Calculated properties

Crystal  Space group  Case  Theory  Remark  Result
chalcopyrite ZnSiAs2  -  -  mBEEF  -  volume 22 Å³/atom
Pd-Cu compound PdCu3  I4/mmm, #139  (1 0 0) facet, 7.4 Å thick layer  PET-OMat-S (machine-learned potential)  -  surface energy 1.6 J/m2
Ta-Nb-Mn-Ru compound TaNb3Mn2Ru6  I4mm, #107  -  PBEsol  -  net moment 0.7 μB/atom
K2TaSnO6 (potassium tantalum tin oxide)  Fm-3m, #225  Sb_Sn, 1 out of 4  vdW-DF-cx  -  density of states within about 0.4 eV of the Fermi level 0.415 states/eV per atom
MgNi2H3 (magnesium nickel hydride)  Cmce, #64  (1 1 0) facet, 4.0 Å thick layer  HSE06  doubtful  work function 3.7 eV
RbC  Pnma  neutral H interstitial, 32-atom cell  HSE06  -  largest shift of a host atom 0.144 Å
In3GaSb4  Amm2  -  HISS+SOC  -  hole mass (harmonic mean over directions) 0.081 m_e
Ba2PdGe (barium palladium germanide)  R3m, #160  (11-20) facet, 6.7 Å thick layer  r2SCAN  -  mean distance to the nearest neighbour 2.866 Å; distance between the film's outermost nuclei 4.736 Å; shortest distance between two atoms 2.493 Å
Si8C7Ge  F-43m, #216  -  r2SCAN  -  lattice constant a 9.032 Å
In2HgTe2 (indium mercury telluride)  P-1, #2  -  SOGGA  -  density of states within about 0.4 eV of the Fermi level 0.357 states/eV per atom
In4TeS3  Pm, #6  Bi_Te, 1 out of 4  PBEsol  -  calculated gap between filled and empty levels 0.000 eV; calculated widest gap near the Fermi level 0.343 eV
Pt-Pd-In compound PtPd2In  P4/mmm, #123  Au_Pd, x_Au = 25%  LDA (VWN)  -  density of states within about 0.4 eV of the Fermi level 0.573 states/eV per atom
Ni2Ge (nickel germanide)  P-62m, #189  Ge_Ni⁰ (13-fold site), 27-atom simulation cell  PBEsol  -  density of states within about 0.4 eV of the Fermi level 0.332 states/eV per atom
Hf-Nb-Sn compound HfNbSn  I4/mmm, #139  (1 0 0) facet, 8.0 Å thick layer  vdW-DF-cx  -  work function 4.0 eV
Sr-Au-Ga compound Sr2Au3Ga6  P31m, #157  V_Sr⁰, 33-atom simulation cell  OFR2  -  density of states within about 0.4 eV of the Fermi level 0.414 states/eV per atom
LiBaBO3  P21/c  Ga substituting for B, 1 in 8  HSE06  -  calculated widest gap near the Fermi level 5.975 eV; calculated gap between filled and empty levels 5.975 eV
Rb2Mg2BiAs (rubidium magnesium bismuth arsenide)  Imma, #74  -  PBEsol  -  mean electron mass 0.09 m_e
TeBr4  P-1, #2  Te_i⁰, 30-atom simulation cell  HSE06+D3(BJ)  -  calculated widest gap near the Fermi level 1.885 eV; calculated gap between filled and empty levels 1.885 eV
IrGeSe  P21, #4  -  rev-vdW-DF2  -  calculated smallest direct gap 0.842 eV
B20 RuGe  P213, #198  Ti_Ru, 1 out of 16  PBEsol+DMFT  -  largest lasting moment of a d shell in the paramagnet 0.174 μB; largest instantaneous moment of a d shell 1.458 μB
Ni-Cu-Al-In compound Ni2Cu3AlIn4  Cm, #8  -  PBEsol  -  volume 16 Å³/atom
Ir5Pt  P4/mmm  (110) surface, 3.8 Å film  PBEsol  -  surface energy 3.1 J/m2
Cd2HgS2Te  I-4m2, #119  -  r2SCAN  -  energy of formation -0.5 eV/atom
CoS2O6F2  P-3, #147  2D sheet, number of layers: 1  r2SCAN  -  mean electron mass 7.10 m_e